## Fe in Fm-3m
WC results
remark: doubtful
total magnetic moment per atom: 0.0 μB per atom
experimental value: Fe (α, bcc): saturation moment per atom 2.2 μB (low temperature)

## HfTiSi4 in F222, (110) surface, 4.2 Å film
DFT-PBEsol results
mean nearest-neighbor separation: 2.455 angstrom
separation of the film's two opposite outermost atomic planes: 3.034 angstrom
shortest interatomic distance: 2.388 angstrom

## TaNb2Co3 in P4/mmm, W_{Nb} defect, 1 in 8
DFT-r2SCAN results
a: 3.069 angstrom
c-axis lattice parameter: 9.226 angstrom
average bond length at the dopant site (8 nearest neighbors): 2.632 angstrom
ΔV_atom/V_atom: -0.679 %

## HfTiS2Se2 in P2/m
DFT (LDA) results
remark: doubtful: it includes the strain energy of another functional's geometry
ΔE_f: -1.4 eV per atom

## Sn3Si5C4Ge4 in P3m1, v_{Ge} (q = 0) defect (site 4 of 4), 48-atom cell
TPSS results
remark: doubtful: the cells may differ in a second way, such as a distortion that only some of them made, so their differences needn't come from the stated change
density of states N(E) averaged over approximately E_F ± 0.4 eV: 0.121 states/eV per atom

## AgCuS2 in P21/c, (010) surface, 7.2 Å film
DFT-PBE results
vacuum work function: 5.2 eV

## Cu2CdSnTe4 in I-42m
LDA+U results
theoretical maximum gap around the Fermi energy: 0.376 eV
theoretical E_gap (HOMO-LUMO): 0.000 eV

## HfZrSiO6 in P1
DFT-PBEsol results
ρ: 3.586 g cm⁻³
mean nearest-neighbor separation: 1.767 angstrom
a: 5.651 angstrom
b-axis lattice constant: 5.697 angstrom
c-axis lattice parameter: 6.323 angstrom
Zr–neighbour distance averaged over the 4 closest atoms: 1.952 angstrom

## hexagonal Y2O3 in P-3m1, (0001) surface plane, 11.6 Å film
DFT-PBEsol results
theoretical E_gap: 4.2 eV
experimental value: bulk Y2O3 (Ia-3): band gap 5.6 eV (approximate value)

## CoFe, (001) film, about 8 Å thick ({110} on the underlying cubic axes), with Ru for the outermost Fe
DFT-PBEsol results
mean nearest-neighbor separation: 2.386 angstrom
thickness between the outermost atoms: 6.322 angstrom
distance from a substituted site to the nearest host atom in the film: 2.435 angstrom

## MgLuLi2 in Fm-3m, (110) surface, 12.5 Å film
DFT-PBE results
density of states N(E) averaged over approximately E_F ± 0.2 eV: 1.046 states/eV per atom

## La2B3C in Amm2
DFT-PBEsol results
density of states N(E) averaged over approximately E_F ± 0.4 eV: 0.489 states/eV per atom
highest Gamma-point phonon wavenumber of the calculated cell: 1377 cm⁻¹